compound & space group & case & theory & remark & electron band mass [m_e] \\
\hline
ZnAg2C2O6 & P-3, trigonal & - & DFT-r2SCAN & - & 0.60 \\
O & C2/m & at 3 GPa & rev-vdW-DF2 & doubtful & 1.28 \\